near-interface oxygen vacancy in a-HfO2/a-Al2O3, distance to interface 2 = 1.7 Å, in a-HfO2, nearest neighbors 1 × Al, 2 × Hf by HSE06 (remark: one site in one model; includes a wider rearrangement of the stack; the carrier is trapped on other atoms nearby; not converged with the cell's size; a lower structure may be missing; this method missed its lab check) -> E − E_V of amorphous HfO2 for the vertical +1 → +2 transition 2.89 eV, relaxation energy after the vertical transition from charge +1 to +2 1.29 eV, ΔQ = (Σ m_i ΔR_i²)^½ between charge states +2 and +1 4.4 amu^½ Å
2H-AlN, Ru incorporated on the Al sublattice, charge state +1 by r2SCAN -> off-centre shift of ruthenium relative to the lattice site 0.17 Å
dissociation of adsorbed HN(CH3)2 into adsorbed CH3NHCH2 and H on Rh(111) by optB88-vdW//rev-vdW-DF2 (remark: the same calculation in rev-vdW-DF2 missed its lab check) -> activation barrier relative to the adsorbed reactant 0.82 eV, E_TS relative to the gas-phase reactant -0.63 eV
Ni2Si (Pnma), off-center B on Ni's site, Wyckoff 4c site of Ni, shortest interatomic distance 2.32 Å (to Si) by PBEsol (remark: not checked against measurements) -> relative formation energy of B (most stable site = 0) under extreme Ni-rich conditions, at which a native defect forms at no energy cost 2.97 eV, relative formation energy of B (most stable site = 0) under extreme Si-rich conditions, at which a native defect forms at no energy cost 0.01 eV, formation energy above that of the most favorable B site, for chemical potentials at the middle of their allowed range 1.34 eV
gas-phase dissociation SiPh(OMe)3⁺ → SiPh(OMe)2 + OCH3⁺ (rearranged) by ωB97M-V//ωB97X-D3(BJ) (remark: not checked against measurements) -> dissociation energy D_0 3.77 eV
rutile cell of 8 TiO2 formula units in which tin replaces 1 of the titanium atoms, monoclinic Cm structure, (110) film constrained to the SnO2 lattice, directions refer to the ideal rutile cell, taking a ≤ b by r2SCAN+rVV10 (remark: not checked against measurements; the cell is polar, so this may be a frozen ferroelectric's response; undoped rutile TiO2 comes out much too soft; includes local shifts around the defects) -> ionic contribution to the polarization based on formal charges 25.8 μC cm⁻²
cleavage of hydrogen from surface-bound COOH, with CO2 and H both staying adsorbed, on Al3Ti(110) terminated by aluminum by optB88-vdW//rev-vdW-DF2 (remark: the same calculation in rev-vdW-DF2 missed its lab check; further bonds break past the saddle) -> activation barrier relative to the adsorbed reactant 0.64 eV
clean α-Al2O3(0001) slab, surface O atom (bonded to 5 Al; 2.2 Å below the adsorbate-free surface's top heavy atom; one of 2 alike) beside reacted SiF2 (split into Si (on O) and 2 × F (on Al)), θ = 0.73 nm⁻² by r2SCAN on r2SCAN+rVV10 geometries (remark: other products may be lower) -> net Bader charge of the oxygen atom in the ground state -1.70 e, O Bader charge (core-hole state, incl. hole charge) -0.99 e, max–min spread in initial-state O 1s chemical shifts among like atoms 0.20 eV
monoclinic HfO2, Ru incorporated on the Hf sublattice by r2SCAN with HSE06 band edges -> lowest thermodynamically stable charge state -4 e
the reaction RhCl(CO)2* + AlH2* → Rh(CO)2* + AlH2Cl* on Al/Rh-terminated RhAl(110) by r2SCAN+rVV10//rev-vdW-DF2 (remark: the same calculation in rev-vdW-DF2 missed its lab check; the saddle is only one stage's, and another may be higher; DFT didn't follow the whole path; the saddle is mainly another motion than the bond's breaking) -> energy barrier measured from the isolated adsorbed reactants 0.58 eV
SiC (P63mc), recoiling Si atom, one simulation of a 67.5 eV primary knock-on atom with 4 bonds to carbon on one of the crystallographically distinct 4H sites, supercell of 192 atoms at 0 K, launched in the [-0.2 -0.8 1 0.35] direction, 54° from head-on to a bonded atom, along a line missing the silicon atom 4.3 Å ahead by 0.7 Å by r2SCAN (remark: not checked against measurements) -> highest potential energy of any trajectory frame, referenced to the ideal crystal 54.72 eV
dissociative electron attachment to gas-phase NbO2 yielding NbO⁻ + O by PBE0-D3(BJ)//ωB97X-D3(BJ) (remark: not checked against measurements) -> reaction threshold energy from thermochemistry at 0 K 5.34 eV
amorphous indium-gallium oxide (3:1 In:Ga), O atom (bonded to 3 In; 2.79 Å from the defect) at an O vacancy holding two H (charge +2; as one H on metal and a hydroxyl; the missing O was bonded to 2 In and 2 Ga; nearest metals Ga at 2.0 Å, In at 2.2 Å, Ga at 2.2 Å, In at 2.7 Å and Ga at 3.4 Å) by HSE06 on r2SCAN geometries (remark: such values missed their lab check; a learned potential made the glass) -> ¹⁷O C_Q 5.59 MHz
wurtzite ZnO (P63mc), B on Zn's site by DD-RSH-CAM (remark: a further charge may be stable; this method missed its lab check) -> highest stable charge state 1 e, lowest thermodynamically stable charge state 0.00 e
isolated Mo adatom on Ru(0001) with 25% Si in the top layer by RPBE (remark: the same calculation in r2SCAN+rVV10 missed its lab check on metal adatoms; the added element's arrangement is assumed) -> E_ad, free-atom reference (negative for exothermic adsorption) -4.547 eV
amorphous indium-zinc oxide (1:3 In:Zn), O atom (bonded to 4 Zn at 1.90 to 2.12 Å), sample 3, generated by quenching, no defect introduced by HSE06 on r2SCAN geometries (remark: such values missed their lab check; a learned potential made the glass) -> ¹⁷O C_Q -2.27 MHz